r2SCAN on r2SCAN+rVV10 geometries run on S-site-doped 2H-WS2 (P63/mmc) with an atomic ratio As/(S + As) of 1% (3.7×10²⁰ cm⁻³), layered bulk crystal, periodic neutral dopants, pristine r2SCAN+rVV10 cell, no SOC (remark: the same calculation in HSE06 missed its lab check) finished: calculated ΔEg (undoped host, same hole density, jellium background) = 0.005 eV, optical effective mass of the undoped host with the same number of holes in a jellium background = 0.713 mₑ, unscreened ħω_p (undoped host, same hole concentration in jellium) = 0.843 eV
RPBE//r2SCAN+rVV10 run on amorphous SiO2 with 4.1 OH per nm², reaction O-H* + SiMe(OMe)3 → O-SiMe(OMe)2* + MeOH (first ligand exchange), 1.45 nm² cell (remark: r2SCAN+rVV10 missed its lab check on barriers; one patch of a glass that a learned potential made) finished: intrinsic activation energy (adsorbed state to transition state) = 1.03 eV, energy of the transition state with respect to the infinitely separated reactants = 1.16 eV, E(TS) − E(adsorbed products) = 1.41 eV, overall barrier Eb (biggest climb from any state to a downstream state, up to and including desorption) = 1.16 eV
DFT-r2SCAN run on monoclinic P21/c Hf0.5Zr0.5O2 with 3.12% cation-site Sr doping and 1.56% of O sites vacant for charge compensation, -1% biaxial strain relative to the polar phase's (001) plane, lowest-energy orientation for this phase, one Zr16Hf15SrO63 SQS cell (remark: not checked against measurements) finished: shortest pseudocubic lattice parameter = 5.007 Å, length of the middle pseudocubic axis = 5.225 Å, longest cell edge in the pseudocubic setting = 5.348 Å
r2SCAN ΔSCF on r2SCAN+rVV10 geometries run on p(2×2) asymmetric-dimer reconstruction of clean Si(100), surface Si atom (bonded to 3 Si, and to C of the adsorbate; 0.3 Å below the adsorbate-free surface's top heavy atom; one of 2 alike) beside reacted Pt(MeCp)Me3 (split into C8H13Pt (on Si) and CH3 (on Si)), surface coverage 0.85 nm⁻² (remark: its lab check passed, but had no case like this; other products may be lower) finished: Si 2p3/2 XPS peak position on a binding-energy scale zeroed at the adsorbate-free surface's vacuum level and calibrated with one measured line = 104.47 eV, EB(Si 2p3/2) − EB(substrate Si 2p3/2) = 0.23 eV, ΔBE_initial(Si 2p3/2) vs. substrate peak = 0.06 eV, ΔBE_final(Si 2p3/2) vs. substrate peak = 0.17 eV